First-principles data

Within PBE, rutile molybdenum dioxide (at 5 GPa) is found to have a calculated band gap of 0.00 eV. PbF2 in Fm-3m was studied in PBEsol, where its static dielectric constant equals 27.4. In experiments on it, the static permittivity is 29.3 (cubic). Within PBEsol, TiTaNb2N4 in P3m1 ((0001)-plane biaxial strain: -1.5%) is found to have a volume of 9.9 Å³ per atom. Er4Ni2B5 in Pmm2 was studied in PBE, where its formation energy equals -0.23 eV per atom. BiRuSc2O6 in R3 (at 5 GPa) was studied in SCAN, where its magnetic moment equals 0.10 μB per atom. indium in Pm-3m was studied in LDA, where its density of states within about 0.2 eV of the Fermi level equals 0.533 states/eV per atom, its mean Fermi velocity equals 13.55 10⁵ m/s, its elastic constant C11 equals 99.26 GPa, its elastic constant C12 equals 18.71 GPa and its elastic constant C44 equals -4.45 GPa. SbI4 in Imma was studied in vdW-DF, where its volume equals 47.3 Å³ per atom. Within HSE06@PBE, Si2O3H2 in R-3 is found to have a calculated band gap of 8.12 eV.